First-principles data

- Pca2_1 Hf0.5Zr0.5O2:(La,Ti) with 12.5% La and 6.25% Ti on the cation sublattice and 3.12% charge-compensating V_O on the O sublattice, fully relaxed, one Hf13Zr13La4Ti2O62 special quasirandom structure (SQS), single-domain, x_1 along the long axis and x_3 along P, with P referenced to fluorite: DFT-HSE06 (remark: not checked against measurements; functionals disagree widely) 33 component of the piezoelectric stress tensor e -0.46 C/m2
- wurtzite ZnO with Na on 16.7% of the cation sites and B on 16.7% of the cation sites, stress-free, one quasi-random Zn32Na8B8O48 cell, single domain: DFT-PBEsol (remark: not checked against measurements) 33 component of the piezoelectric stress tensor e 1.09 C/m2, 31 component of the piezoelectric stress tensor e -0.34 C/m2, 15 component of the piezoelectric stress tensor e -0.34 C/m2, e31,eff of a substrate-clamped thin film -0.84 C/m2
- ZrO2:Ca (Pca2₁, 6.25% cation-site substitution, 3.12% of O sites vacant for charge balance), coherently strained (111) film, 0% biaxial, disorder represented by one Zr30Ca2O62 quasirandom cell, single ferroelectric domain, 1-axis long, 3-axis parallel to the fluorite-referenced polarization: DFT-r2SCAN (remark: not checked against measurements; the polar phase is strongly distorted) 33 component of the piezoelectric stress tensor e 0.27 C/m2, 31 component of the piezoelectric stress tensor e 0.66 C/m2, 32 component of the piezoelectric stress tensor e -1.14 C/m2, 15 component of the piezoelectric stress tensor e 0.14 C/m2, 24 component of the piezoelectric stress tensor e 0.86 C/m2
- Y- and P-codoped o-HfO2 (Pca2₁), Y at 3.12% and P at 3.12% of the cation sublattice, fully relaxed, one Hf30YPO64 special quasirandom structure (SQS), single-domain, x_1 along the long axis and x_3 along P, with P referenced to fluorite: DFT (LDA) (remark: not checked against measurements) 33 component of the piezoelectric stress tensor e -1.29 C/m2, 31 component of the piezoelectric stress tensor e -1.35 C/m2, 32 component of the piezoelectric stress tensor e -1.35 C/m2, 15 component of the piezoelectric stress tensor e -0.12 C/m2, 24 component of the piezoelectric stress tensor e 0.72 C/m2
- Be and Zr co-doped wurtzite GaN (25% and 25% of cation sites, respectively), stress-free, Ga24Be12Zr12N48 SQS supercell, one configuration, monodomain: DFT (LDA) (remark: not checked against measurements) 33 component of the piezoelectric stress tensor e 1.68 C/m2, 31 component of the piezoelectric stress tensor e -0.49 C/m2, 15 component of the piezoelectric stress tensor e -0.20 C/m2, e31,eff of a substrate-clamped thin film -1.27 C/m2